First-principles data

elemental silicon (Si), vanadium interstitial defect paired with a substitutional gold dopant, charge +1, spin 1/2, about C2v symmetry, nucleus: Si with 4 Si at 2.33 to 2.42 Å and 1 V at 2.47 Å, 2.47 Å from the atom with the most spin, mean of 2 alike by HSE06 (remark: the ground state is unsure; may be spin-contaminated) → net spin on the atom (in its Voronoi cell) 0.021 electrons, net s spin on the atom (in its PAW sphere) -0.006 electrons, net p spin on the atom (in its PAW sphere) -0.015 electrons, net d spin on the atom (in its PAW sphere) 0.012 electrons
3C-carborundum [F-43m, no. 216], Fe_Si, 3C polytype, charge +2, spin 1, about Td symmetry, nucleus: Si with 4 C at 1.88 to 1.89 Å, 4.37 Å from the atom with the most spin, mean of 6 alike by PBEsol on HSE06 geometries (remark: may be spin-contaminated) → net spin on the atom (in its Voronoi cell) 0.000 electrons
monoclinic hafnium(IV) oxide, Sn_Hf-Sn_Hf pair, charge +1, spin 1/2, about C1 symmetry, nucleus: Hf with 7 O at 2.04 to 2.24 Å, 2.24 Å from the atom with the most spin by PBEsol on HSE06 geometries → net spin on the atom (in its Voronoi cell) -0.008 electrons
monoclinic zirconium(IV) oxide, Fᵢ-Ge_Zr pair, charge 0, spin 1/2, about C1 symmetry, nucleus: Zr with 7 O at 2.08 to 2.36 Å and 1 F at 2.15 Å, 2.21 Å from the atom with the most spin by DD-PBE0 on HSE06 geometries (remark: a lower, rearranged state exists) → net spin on the atom (in its Voronoi cell) -0.014 electrons